First-principles data

compound  space group  theory  result
Sr2SnO2Se2  C2/m  r2SCAN meta-GGA  nearest neighbours (Sn–O) 1.99 Å; nearest neighbours (Sr–O) 2.43 Å; nearest neighbours (Sn–Se) 2.78 Å
Nb5Ga13  Cmmm  r2SCAN meta-GGA  elastic constant (C44) 103 GPa; elastic constant (C55) 140 GPa; elastic constant (C66) 96.2 GPa